Simulation summary

compound  space group  theory  shear modulus (Hill average) [GPa]  Young's modulus (Hill average) [GPa]  elastic constant C11 [GPa]  elastic constant C12 [GPa]  elastic constant C13 [GPa]  elastic constant C33 [GPa]
tetragonal V1 Zn1 Zr2  P4/mmm  MACE-MPA-0 (machine-learned potential)  33.70  89.39  132.5  68.69  65.38  111.6